- decomposition CH3CH2CH2* → CH3CH2CH* + H* over Si-terminated IrSi(011), indexed with b < a < c: harmonic transition-state theory on rev-vdW-DF2 (remark: this method missed its lab check on barriers) log10 of the forward rate constant in s⁻¹ (200 °C) 3.1, log10 of the forward rate constant in s⁻¹ (300 °C) 4.8, log10 of the forward rate constant in s⁻¹ (400 °C) 6.0, log10 of the backward rate constant in s⁻¹ (300 °C, per site at unit coverages) 8.6
- breakdown of CC(O)CHC(CF3)O already adsorbed on ruthenium (0001) into CHC(CF3)O* and CCO*: harmonic transition-state theory on RPBE//rev-vdW-DF2 log10 of the forward rate constant in s⁻¹ (200 °C) 11.8, log10 of the forward rate constant in s⁻¹ (300 °C) 12.2, log10 of the forward rate constant in s⁻¹ (400 °C) 12.5, log10 of the backward rate constant in s⁻¹ (300 °C, per site at unit coverages) 2.3
- surface reaction O3_ads → O2_ads + O_ads on single-crystal Ni(111): harmonic transition-state theory on optB88-vdW//rev-vdW-DF2 (remark: the same calculation in rev-vdW-DF2 missed its lab check on barriers; a stray imaginary mode, so a lower structure may lie near; it probably has a faster way to split; no saddle, as the path falls straight to the products) log10 of the forward rate constant in s⁻¹ (200 °C) 7.1, log10 of the forward rate constant in s⁻¹ (300 °C) 8.1, log10 of the forward rate constant in s⁻¹ (400 °C) 8.7
- cleavage of adsorbed SiHOC(CF3)(CHC(CF3)(O)) into surface-bound hexafluoroacetylacetonate and SiH on the (211) face of iridium, hfac: hexafluoroacetylacetonate: harmonic transition-state theory on r2SCAN+rVV10//rev-vdW-DF2 (remark: the same calculation in rev-vdW-DF2 missed its lab check on barriers) log10 of the forward rate constant in s⁻¹ (200 °C) 4.6, log10 of the forward rate constant in s⁻¹ (300 °C) 6.1, log10 of the forward rate constant in s⁻¹ (400 °C) 7.1, log10 of the backward rate constant in s⁻¹ (300 °C, per site at unit coverages) 1.5
- surface reaction CH2CHC(O)CHCC_ads → CHCHC(O)CHCC_ads + H_ads on single-crystal Rh(211): harmonic transition-state theory on RPBE//rev-vdW-DF2 log10 of the forward rate constant in s⁻¹ (200 °C) 8.6, log10 of the forward rate constant in s⁻¹ (300 °C) 9.4, log10 of the forward rate constant in s⁻¹ (400 °C) 10.0, log10 of the backward rate constant in s⁻¹ (300 °C, per site at unit coverages) 9.4
- the reaction Al(CH3)BrCl* → AlBrCl* + CH3* on Al/Sc-terminated Al3Sc(111): harmonic transition-state theory on RPBE//rev-vdW-DF2 log10 of the forward rate constant in s⁻¹ (200 °C) 2.5, log10 of the forward rate constant in s⁻¹ (300 °C) 4.2, log10 of the forward rate constant in s⁻¹ (400 °C) 5.4, log10 of the backward rate constant in s⁻¹ (300 °C, per site at unit coverages) 7.3, log10 of the reaction probability per collision from the gas (300 °C) -5.5
- reaction Mo(acac)2* + O* → Mo(acac)* + CH3C(O)2CHC(CH3)O* on Mo(110), acac: acetylacetonate: harmonic transition-state theory on RPBE//rev-vdW-DF2 (remark: the saddle has no imaginary mode on a rigid slab; the saddle is only one stage's, and another may be higher; DFT didn't follow the whole path) log10 of the forward rate constant in s⁻¹ (200 °C, per site at unit coverages) -18.5, log10 of the forward rate constant in s⁻¹ (300 °C, per site at unit coverages) -13.2, log10 of the forward rate constant in s⁻¹ (400 °C, per site at unit coverages) -9.6, log10 of the backward rate constant in s⁻¹ (300 °C, per site at unit coverages) -2.7
- elementary step SiHBr2* + * → SiHBr* + Br* on tetragonal MoSi2(112) with Si termination: harmonic transition-state theory on optB88-vdW//rev-vdW-DF2 (remark: the same calculation in rev-vdW-DF2 missed its lab check on barriers; the saddle is mainly another motion than the bond's breaking) log10 of the forward rate constant in s⁻¹ (200 °C) 9.5, log10 of the forward rate constant in s⁻¹ (300 °C) 10.0, log10 of the forward rate constant in s⁻¹ (400 °C) 10.3, log10 of the backward rate constant in s⁻¹ (300 °C, per site at unit coverages) 6.7
- Ti(NH2)F* → Ti(HF)(NH)* on N/Ti-terminated TiN(100): harmonic transition-state theory on r2SCAN+rVV10//rev-vdW-DF2 (remark: the same calculation in rev-vdW-DF2 missed its lab check on barriers; probably too high; only an estimate, as no saddle converged; a reactant or product has no intact minimum) log10 of the forward rate constant in s⁻¹ (200 °C) -18.1, log10 of the forward rate constant in s⁻¹ (300 °C) -12.3, log10 of the forward rate constant in s⁻¹ (400 °C) -8.2
- the reaction CH3C(CH3)NCCH* → CH3C(CH2)NCCH* + H* on Co/Si-terminated CoSi(100): harmonic transition-state theory on RPBE//rev-vdW-DF2 log10 of the forward rate constant in s⁻¹ (200 °C) 4.0, log10 of the forward rate constant in s⁻¹ (300 °C) 5.4, log10 of the forward rate constant in s⁻¹ (400 °C) 6.4, log10 of the backward rate constant in s⁻¹ (300 °C, per site at unit coverages) 6.3, log10 of the reaction probability per collision from the gas (300 °C) -2.9
- reaction Hdmap* → dmap* + H* on Si-terminated NiSi2(111), Hdmap: 1-dimethylamino-2-propanol, dmap: 1-dimethylamino-2-propoxide: harmonic transition-state theory on r2SCAN+rVV10//rev-vdW-DF2 (remark: the same calculation in rev-vdW-DF2 missed its lab check on barriers) log10 of the forward rate constant in s⁻¹ (200 °C) 8.1, log10 of the forward rate constant in s⁻¹ (300 °C) 8.7, log10 of the forward rate constant in s⁻¹ (400 °C) 9.2, log10 of the backward rate constant in s⁻¹ (300 °C, per site at unit coverages) -2.4, log10 of the reaction probability per collision from the gas (300 °C) 0.0
- reaction Al(acac)(CH3)2* → Al(acac)(CH3)* + CH3* on Co(0001), acac: acetylacetonate: harmonic transition-state theory on r2SCAN+rVV10//rev-vdW-DF2 (remark: the same calculation in rev-vdW-DF2 missed its lab check on barriers; its magnetic state may differ from rev-vdW-DF2's; no saddle, as the path falls straight to the products) log10 of the forward rate constant in s⁻¹ (200 °C) 12.9, log10 of the forward rate constant in s⁻¹ (300 °C) 12.9, log10 of the forward rate constant in s⁻¹ (400 °C) 12.8, log10 of the backward rate constant in s⁻¹ (300 °C, per site at unit coverages) 8.4, log10 of the reaction probability per collision from the gas (300 °C) 0.0